DFT results

bare Ru(0001), bis(2,4-dimethylpentadienyl)ruthenium adsorbed on a full inhibitor layer of butanethiol (bound by BuSH → C4H9S* + ½ H2; 5.7 per nm²), less one molecule per cell,, 1.57 nm² cell, gas at 10 Pa | transition-state theory on rev-vdW-DF2//r2SCAN+rVV10 (remark: not checked against measurements; with estimated vibrations) | log10 of the equilibrium fractional coverage by the intact molecule, ignoring reactions (250 °C) -10.3
W (110), bare, MoCl5 adsorbed on a full inhibitor layer of hexanethiol (bound by HexSH → C6H13S* + ½ H2; 6.1 per nm²), supercell area 1.48 nm², p_gas = 10 Pa | transition-state theory on optB88-vdW//r2SCAN+rVV10 (remark: not checked against measurements; each molecule is taken to wait as the bound ion; the adsorbed precursor is ionized, so this holds only at about one per cell; with estimated vibrations) | log10 of the equilibrium fractional coverage by the intact molecule, ignoring reactions (400 °C) -4.3
amorphous Si3N4 with 4.3 NH2 and 4.3 NH per nm², tetrakis(dimethylamido)hafnium adsorbed on a full inhibitor layer of butyltrihydroxysilane (bound by Si(nBu)(OH)3 + NH2* → SiC4H11O3* + NH3; 3.4 per nm²), 1.16 nm² cell, gas at 10 Pa | transition-state theory on ωB97M-V//r2SCAN+rVV10 (remark: not checked against measurements; one patch of a glass that a learned potential made; the slab has a lower form; with estimated vibrations) | log10 of the equilibrium fractional coverage by the intact molecule, ignoring reactions (250 °C) -7.2
Cu (111), bare, bis(diethylamino)silane adsorbed, supercell area 1.48 nm², p_gas = 10 Pa | transition-state theory on rev-vdW-DF2//r2SCAN+rVV10 (remark: this method missed its lab check on desorption) | log10 of the equilibrium fractional coverage by the intact molecule, ignoring reactions (250 °C) -4.5
bare TiN(100), pyridine adsorbed, 1.16 nm² cell, gas at 10 Pa | transition-state theory on optB88-vdW//r2SCAN+rVV10 (remark: not checked against measurements) | log10 of the equilibrium fractional coverage by the intact molecule, ignoring reactions (250 °C) -3.8
a-SiO₂ with an OH site density of 4.1 sites/nm², tricarbonyl(cycloheptatriene)molybdenum adsorbed on a full inhibitor layer of acetic acid (bound by AcOH + OH* → C2H3O2* + H2O; 3.4 per nm²), less one molecule per cell,, supercell area 1.45 nm², p_gas = 10 Pa | transition-state theory on HSE06-D3(BJ)//r2SCAN+rVV10 (remark: not checked against measurements; one patch of a glass that a learned potential made; the slab has a lower form; with estimated vibrations) | log10 of the equilibrium fractional coverage by the intact molecule, ignoring reactions (250 °C) -6.7
amorphous Al2O3 with 7.2 OH per nm², WCl5 adsorbed on a full inhibitor layer of bis(dimethylamino)dimethylsilane (bound by SiMe2(NMe2)2 + H* → SiC4H12N* + C2H7N; 1.8 per nm²), less one molecule per cell,, 1.11 nm² cell, gas at 10 Pa | transition-state theory on rev-vdW-DF2//r2SCAN+rVV10 (remark: not checked against measurements; one patch of a glass that a learned potential made; the slab has a lower form; with estimated vibrations) | log10 of the equilibrium fractional coverage by the intact molecule, ignoring reactions (400 °C) -2.8
Mo (110), bare, MoO2Cl2 adsorbed on a full inhibitor layer of trichloro(propyl)silane (bound by Si(nPr)Cl3 → SiC3H7* + 3 Cl*; 2.0 per nm²), less one molecule per cell,, supercell area 1.54 nm², p_gas = 10 Pa | transition-state theory on r2SCAN+rVV10 (remark: not checked against measurements; the inhibitors move aside, over an unknown barrier; the reference layer relaxed to a lower form; with estimated vibrations) | log10 of the equilibrium fractional coverage by the intact molecule, ignoring reactions (400 °C) 0.0